crystal; system; functional; remark; relative energy ΔE of the reactant complex (free gas + empty glass = 0) [eV]
organosilicate glass (SiCOH) with CH3/Si = 2/3 (Si27C18O45H54 model); reaction Si-O + HBr → Si-Br + H-O of one molecule with one Si-O bond, scission of one 1.65 Å bond chosen for its low-lying transition state, with 3 O and 1 C around the attacked silicon and 2 Si subtending 127° at the leaving oxygen; r²SCAN on r²SCAN+rVV10 geometries; "not checked against measurements; the glass is a bond-switching model"; 0.15
amorphous SiCN:H with a hydrogen content of 39 at.% (simulation cell Si36N22C28H54); reaction Si-CH3 + H2S → Si-SH + CH4 of one molecule with one Si-CH3 bond, attack on Si bonded to 2 N and 2 C, cleaving one typical 1.86 Å bond to C that carries 3 H and 1 Si, at 110°, 111° and 112° to that bond; r²SCAN+rVV10; "not checked against measurements; the glass is a bond-switching model"; -0.23
hydrogenated amorphous silicon nitride (a-SiN:H, 20 at.% H, Si44N62H26 supercell); reaction Si-H + NH3 → Si-NH2 + H2 of one molecule with one Si-H bond, one representative 1.46 Å bond, attacked Si coordinated by 1 H and 3 N, leaving H by 1 Si; r²SCAN on r²SCAN+rVV10 geometries; "not checked against measurements; the glass is a bond-switching model"; -0.52
BPSG oxide with atomic ratios B/Si = 3/14 and P/Si = 2/14 (simulation cell Si28B6P4O75); reaction B-O + H2O → B-OH + H-O of one molecule with one B-O bond, single representative site, bond length 1.37 Å, bond angle 138° at the leaving O, nearest neighbors 3 O for the attacked B and 1 B and 1 Si for the leaving O; r²SCAN+rVV10; "not checked against measurements; the glass is a bond-switching model"; -0.59
amorphous Zn2SiO4; reaction Zn-O + H2O → Zn-OH + H-O of one molecule with one Zn-O bond, at one 1.93 Å bond picked for a low transition state, with the attacked Zn bonded to 4 O, and the leaving O to 1 Si and 2 Zn at angles of 107° and 117° to the bond; r²SCAN on r²SCAN+rVV10 geometries; "not checked against measurements; a learned potential made the glass; other bonds change too; the search is unsure in glasses with a metal"; -0.85
amorphous SiBCN with 8% H (modelled as Si28B24N54C8H10); reaction Si-N + H2O → Si-OH + H-N of one molecule with one Si-N bond, at one 1.86 Å bond picked for a low transition state, with the attacked Si bonded to 3 N and 1 C, and the leaving N to 3 Si at angles of 107° and 119° to the bond; r²SCAN on r²SCAN+rVV10 geometries; "not checked against measurements; the glass is a bond-switching model; this glass's gap and easiest reactions may be those of defects"; -0.66
phosphosilicate glass (PSG) with P:Si = 1:8 (Si32P4O74 model); reaction P=O + NH3 → P(NH2)-OH of one molecule with one P=O bond, at one 1.45 Å bond picked as typical, with the attacked P bonded to 4 O, and the double bond's O to 1 P; r²SCAN+rVV10; "not checked against measurements; the glass is a bond-switching model"; -0.45
a-SiC:H with 42 at.% H (modeled as Si40C44H60); reaction Si-H + H2O → Si-OH + H2 of one molecule with one Si-H bond, one bond (r = 1.49 Å) selected for low ETS, attacked Si with r(Si–H) = 1.49 Å and r(Si–C) = 1.86/1.90/1.92 Å, leaving H CN = 1 (Si); PBE0-D3(BJ) on r²SCAN+rVV10 geometries; "not checked against measurements; the glass is a bond-switching model"; -0.37
amorphous Si36F8O68 representing fluorosilicate glass (SiOF) with 7 at.% F; reaction Si-F + HBr → Si-Br + HF of one molecule with one Si-F bond, single 1.58 Å bond chosen as typical, d(Si–F) = 1.58 Å and d(Si–O) = 1.60, 1.62, 1.62 Å at the attacked Si, leaving F coordinated to 1 Si; r²SCAN on r²SCAN+rVV10 geometries; "not checked against measurements; the glass is a bond-switching model"; -0.13
organosilicate glass (SiCOH) with one methyl group to three Si (modelled as Si30C10O55H30); reaction Si-CH3 + NH3 → Si-NH2 + CH4 of one molecule with one Si-CH3 bond, at one 1.83 Å bond picked as typical, with the attacked Si bonded to 3 O and 1 C, and the leaving C to 3 H and 1 Si at angles of 110°, 111° and 111° to the bond; r²SCAN+rVV10; "not checked against measurements; the glass is a bond-switching model"; -0.38
amorphous hydrogenated carbon (a-C:H) containing 36 at.% hydrogen (C96H54 model); reaction C=C + H2O → C(OH)-CH of one molecule with one C=C bond, at one 1.37 Å bond picked for a low product, with the attacked C bonded to 1 H and 2 C, and the double bond's other C to 3 C at angles of 108° and 127° to the bond; r²SCAN on r²SCAN+rVV10 geometries; "not checked against measurements; the glass is a bond-switching model"; -0.20
organosilicate glass (SiCOH) with CH2 as a quarter of its bridges (modelled as Si32C16O48H32); reaction Si-C + HCl → Si-Cl + H-C of one molecule with one Si-C bond, at one 1.87 Å bond picked for a low transition state, with the attacked Si bonded to 2 O and 2 C, and the leaving C to 2 H and 2 Si at angles of 109°, 110° and 111° to the bond; r²SCAN+rVV10; "not checked against measurements; the glass is a bond-switching model"; -0.52
Al2O3 in the amorphous state; reaction Al-O + H2O → Al-OH + H-O of one molecule with one Al-O bond, at a typical 1.78 Å bond making Al–O–Al angles of 129° and 136°, target Al bonded to 5 O, leaving O to 3 Al; rev-vdW-DF2 on r²SCAN+rVV10 geometries; "not checked against measurements; a learned potential made the glass; other bonds change too; the search is unsure in glasses with a metal"; 0.17
AlN in the amorphous state; reaction Al-N + NH3 → Al-NH2 + H-N of one molecule with one Al-N bond, for one 2.06 Å bond chosen for a low-energy transition state, attacked Al bonded to 5 N, leaving N bonded to 4 Al at 99°, 116° and 137° to that bond; rev-vdW-DF2 on r²SCAN+rVV10 geometries; "not checked against measurements; a learned potential made the glass; other bonds change too; the search is unsure in glasses with a metal"; 0.80
SiO2 in the amorphous state; reaction Si-O + HCl → Si-Cl + H-O of one molecule with one Si-O bond, single site chosen for a low-energy product: bond length 1.63 Å, Si under attack with 4 O neighbors, departing O with 2 Si neighbors and a bond angle of 143°; rev-vdW-DF2 on r²SCAN+rVV10 geometries; "not checked against measurements; a learned potential made the glass"; -0.42
Hf2Si2O5N2 in the amorphous state; reaction Hf-O + H2O → Hf-OH + H-O of one molecule with one Hf-O bond, for one 2.21 Å Hf–O bond chosen for its low-energy transition state, attacked Hf coordinated by 6 O, leaving O by 3 Hf, Hf–O–Hf angles 99° and 137° to that bond; r²SCAN+rVV10; "not checked against measurements; a learned potential made the glass; other bonds change too; the search is unsure in glasses with a metal"; -1.84
hydrogenated amorphous silicon, with 10% H (modelled as H12Si108); reaction Si-Si + H2O → Si-OH + H-Si of one molecule with one Si-Si bond, at one 2.37 Å bond picked as typical, with the attacked Si bonded to 4 Si, and the leaving Si to 4 Si at angles of 90°, 96° and 116° to the bond; PBE0-D3(BJ) on r²SCAN+rVV10 geometries; "not checked against measurements; a learned potential made the glass; some cells of the glass have a lower form"; 1.31
organosilicate glass (SiCOH) with one methyl group to each Si (modelled as Si22C22O33H66); reaction Si-CH3 + NH3 → Si-NH2 + CH4 of one molecule with one Si-CH3 bond, at one 1.84 Å bond picked as typical, with the attacked Si bonded to 3 O and 1 C, and the leaving C to 3 H and 1 Si at angles of 109°, 111° and 113° to the bond; PBE0-D3(BJ) on r²SCAN+rVV10 geometries; "not checked against measurements; the glass is a bond-switching model; other bonds change too"; 0.38
amorphous SiCN:H with a hydrogen content of 21 at.% (simulation cell Si46N32C26H28); reaction Si-H + HF → Si-F + H2 of one molecule with one Si-H bond, at one 1.49 Å bond picked as typical, with the attacked Si bonded to H at 1.49, N at 1.81, C at 1.94 and C at 2.13 Å, and the leaving H to 1 Si; PBE0-D3(BJ) on r²SCAN+rVV10 geometries; "not checked against measurements; the glass is a bond-switching model; this glass's gap and easiest reactions may be those of defects"; -0.95
Si4O5N2 in the amorphous state; reaction Si-O + HF → Si-F + H-O of one molecule with one Si-O bond, scission of one 1.64 Å bond chosen for its low-lying transition state, with 3 O and 1 N around the attacked silicon and 2 Si subtending 125° at the leaving oxygen; r²SCAN+rVV10; "not checked against measurements; a learned potential made the glass"; -0.34
amorphous ZrSiO4; reaction Si-O + H2O → Si-OH + H-O of one molecule with one Si-O bond, at one 1.58 Å bond picked as typical, with the attacked Si bonded to 4 O, and the leaving O to 1 Si and 1 Zr at an angle of 140° to the bond; rev-vdW-DF2 on r²SCAN+rVV10 geometries; "not checked against measurements; a learned potential made the glass; other bonds change too; the search is unsure in glasses with a metal"; -0.84
TiO2 in the amorphous state; reaction Ti-O + H2O → Ti-OH + H-O of one molecule with one Ti-O bond, at a typical 2.02 Å bond making Ti–O–Ti angles of 101° and 138°, target Ti bonded to 6 O, leaving O to 3 Ti; rev-vdW-DF2 on r²SCAN+rVV10 geometries; "not checked against measurements; a learned potential made the glass; other bonds change too; the search is unsure in glasses with a metal"; 1.03
Y2Si2O7 in the amorphous state; reaction Y-O + H2O → Y-OH + H-O of one molecule with one Y-O bond, one typical site: 2.37 Å bond, attacked Y with 7 O neighbors, leaving O with 1 Si and 2 Y neighbors, angles to the bond 87° and 129°; rev-vdW-DF2 on r²SCAN+rVV10 geometries; "not checked against measurements; a learned potential made the glass; other bonds change too; the search is unsure in glasses with a metal"; 0.98
LaAlO3 in the amorphous state; reaction La-O + NH3 → La-NH2 + H-O of one molecule with one La-O bond, for one 2.28 Å La–O bond chosen for its low-energy transition state, attacked La coordinated by 6 O, leaving O by 3 La, La–O–La angles 103° and 114° to that bond; PBE0-D3(BJ) on r²SCAN+rVV10 geometries; "not checked against measurements; a learned potential made the glass; other bonds change too; the search is unsure in glasses with a metal"; -1.00